Calculated properties

Formula & Space group & Case & Method & Remark & Result \\
\hline
gaseous Sn(hmds)⁻ & - & triplet, anion of: (bis(trimethylsilyl)amido)tin & ωB97X-D3(BJ) & - & distance between Sn and N 2.205 Å \\
the aqueous cleavage of the Si-N bond of Si(NHSiH3)(OH)2-NHSiH3 (a cluster model of silicon nitride) by OH⁻ & - & 3 further explicit waters, etchant at 1 mol/L, associative path & LC-ωPBE-D3(BJ)/SMD//B3LYP-D4 & this method missed its lab check; the change with temperature is unreliable; ωB97M-V's Si-N barriers are far below those from measured etch rates & log10 of the pseudo-first-order Eyring rate constant per bond in s⁻¹ at 80 °C and 1 mol/L etchant 2.3 \\
tetragonal BaTiO3 & P4mm & Ru on Ba's site & HSE06 & the perfect host is probably unstable at 0 K & nearest-neighbour distance d$_{NN}$ of Ru (neighbour: O), charge +2 1.90 Å; Ru off-site displacement, q = +2 1.24 Å; nearest-neighbour distance d$_{NN}$ of Ru (neighbour: O), charge +1 1.88 Å; Ru off-site displacement, q = +1 1.04 Å; nearest-neighbour distance d$_{NN}$ of Ru (neighbour: O), charge 0 1.97 Å; Ru off-site displacement, q = 0 1.06 Å \\
CrB-type BNb & - & - & LAK & not checked against measurements & (ρ₀λ)_a, constant mean free path 19.2 ×10⁻¹⁶ Ω m²; resistivity–mean free path product for transport along b, constant-λ approximation 13.1 ×10⁻¹⁶ Ω m²; (ρ₀λ)_c, constant mean free path 12.6 ×10⁻¹⁶ Ω m²; (ρ₀λ)_avg, average over transport directions, constant mean free path 14.4 ×10⁻¹⁶ Ω m² \\